Simulation summary

Al2GeSe3Br2 (No. 164), element: Se by r²SCAN, initial state alone -> average Se 3d5/2 binding energy in the initial-state approximation 54.97 eV, maximum Se 3d5/2 BE difference between sites (initial-state estimate) 1.59 eV